DFT results

## orthorhombic PdTaTe₅ (space group Cmcm)
r2SCAN+rVV10 results
C11: 101 GPa
C12: 7.9 GPa
C13: 29.5 GPa
C22: 36.2 GPa
C23: 16.0 GPa
C33: 120 GPa

## monoclinic YLa₂CaSe₄ (space group P2/m)
r2SCAN+rVV10 results
C44: 61.9 GPa
C55: 61.6 GPa
C66: 42.2 GPa
C15: -26.0 GPa
C25: 26.7 GPa
C35: -0.3 GPa

## triclinic GaSr (space group P1̄)
r²SCAN results
C11: 58.1 GPa
C12: 18.7 GPa
C13: 14.9 GPa
C22: 56.1 GPa
C23: 25.0 GPa
C33: 68.5 GPa

## monoclinic Sn₂In₅Mg₄ (space group P2/m)
r²SCAN results
C11: 59.2 GPa
C12: 31.9 GPa
C13: 43.0 GPa
C22: 78.2 GPa
C23: 29.9 GPa
C33: 63.6 GPa

## monoclinic RuZr₄Sc (space group C2/m)
r²SCAN results
C11: 204 GPa
C12: 66.8 GPa
C13: 53.8 GPa
C22: 166 GPa
C23: 70.9 GPa
C33: 162 GPa

## hexagonal In₅PdLa₃ (space group P6̄2m)
r²SCAN results
C11: 98.1 GPa
C12: 41.8 GPa
C13: 43.7 GPa
C33: 104 GPa
C44: 52.4 GPa

## Al2Si2O5(OH)4 (space group Cc)
r2SCAN+rVV10 results
C46: 2.3 GPa

## Ag
r²SCAN results
C11: 124 GPa
C12: 92.6 GPa
C44: 44.7 GPa
expt.: C11 124 GPa (A1, single crystal, 298 K, adiabatic), C12 93.67 GPa (fcc, single crystal, 300 K), C44 45.4 GPa (cubic, 298 K)

## RhIr3Si4 (space group Pm)
r²SCAN results
C11: 490 GPa
C12: 143 GPa
C13: 157 GPa
C22: 256 GPa
C23: 194 GPa
C33: 417 GPa

## monoclinic P₃TeO₉ (space group Cc)
r²SCAN results
C11: 54.1 GPa
C12: 23.0 GPa
C13: 21.0 GPa
C22: 74.5 GPa
C23: 24.0 GPa
C33: 52.8 GPa

## orthorhombic Sn₂Pt₃Rh₃ (space group Pmmm)
r²SCAN results
C44: 112 GPa
C55: 115 GPa
C66: 111 GPa

## C14H20N2O10 (space group P-1)
r2SCAN+rVV10 results
C45: -1.6 GPa
C46: -0.9 GPa
C56: 4.4 GPa

## orthorhombic AgRuMg₄La₂ (space group Amm2)
r²SCAN results
C44: 20.6 GPa
C55: 25.9 GPa
C66: 38.6 GPa

## Y4Pd3Ge (space group Pmm2)
r²SCAN results
C11: 114 GPa
C12: 77.1 GPa
C13: 61.9 GPa
C22: 118 GPa
C23: 78.9 GPa
C33: 125 GPa

## orthorhombic Al₄CaSe₇ (space group Pmn2₁)
r2SCAN+rVV10 results
C11: 48.6 GPa
C12: 15.1 GPa
C13: 8.1 GPa
C22: 56.7 GPa
C23: 2.1 GPa
C33: 51.4 GPa

## tetragonal Pt₃TiY₂Ge₄ (space group P4̄m2)
r²SCAN results
C11: 174 GPa
C12: 107 GPa
C13: 121 GPa
C33: 194 GPa
C44: 33.3 GPa
C66: 47.1 GPa